Simulation summary

Within DFT (r2SCAN), LaPt2SbAs [P4/nmm] is found to have an average Bader volume per La atom of 22.1 Å³, an average Bader volume per Pt atom of 22.8 Å³, an average Bader volume per Sb atom of 21.2 Å³ and an average Bader volume per As atom of 18.1 Å³.
Within DFT (r2SCAN), SrMnIrSi2 [I-4m2] is found to have an average Bader volume per Sr atom of 16.8 Å³, an average Bader volume per Mn atom of 12.8 Å³, an average Bader volume per Ir atom of 24.3 Å³ and an average Bader volume per Si atom of 17.5 Å³.
Within DFT (r2SCAN), Rb2LiPO4 [Cmc21] is found to have an average Bader volume per Rb atom of 24.9 Å³, an average Bader volume per Li atom of 2.9 Å³, an average Bader volume per P atom of 2.9 Å³ and an average Bader volume per O atom of 17.3 Å³.
Sc4SnBiN [Cmcm] was studied in DFT (r2SCAN), where its average Bader volume per Sc atom equals 12.2 Å³, its average Bader volume per Sn atom equals 41.0 Å³, its average Bader volume per Bi atom equals 41.0 Å³ and its average Bader volume per N atom equals 14.4 Å³.